First-principles data

compound & system & method & remark & Bader charge transfer per unit area, B (positive when the B donates electrons) [e/nm²] \\
\hline
hcp Ru(0001) on both sides of 12.3 B atoms per nm² & bottom-up layer sequence, 0° between close-packed rows & r2SCAN meta-GGA & an idealized interface & -0.1 \\